Calculated properties

Formula & Space group & System & Functional & Remark & Surface energy per unit area [J/m2] \\
\hline
Si$_2$Te(1 0 1) & No. 121 & - & r2SCAN+rVV10 & perhaps lowered by a distortion & 0.68 \\
Y2C & R-3m & (10-14) surface & LDA & - & 1.07 \\